LiMn$_{3}$Pt$_{4}$Sn$_{4}$ (P-43m, no. 215) | LDA (remark: doubtful: it includes the strain energy of another functional's geometry) | formation energy from the elements -0.21 eV/atom
Ba$_{3}$O$_{9}$Sc$_{2}$Zr (P-3m1, no. 164) | TM (remark: doubtful: it includes the strain energy of another functional's geometry) | formation energy from the elements -3.11 eV/atom
O$_{2}$SeSr$_{4}$Te (Amm2, no. 38) | r²SCAN | formation energy from the elements -2.49 eV/atom
Bi$_{3}$S$_{2}$SbSe$_{2}$Te$_{2}$ (Pm, no. 6) | PET-OMat-S+D3(BJ) (machine-learned potential) | formation energy from the elements -0.34 eV/atom